According to r²SCAN, Sr2Co3Ge [R-3m] (remark: doubtful: it relaxed to a cell whose proportions differ from the given one's by over 8%) has a formation energy per atom of 0.2 eV atom⁻¹. According to SevenNet-0 (machine-learned potential), KZn2BO3Br2 [R32] has a c44 of 5.96 GPa, a VRH Poisson's ratio of 0.314, a polycrystalline longitudinal sound velocity of 3.701 km s⁻¹, a polycrystalline transverse sound velocity of 1.928 km s⁻¹ and a Debye temperature Θ_D from the average sound velocity of 224.6 K.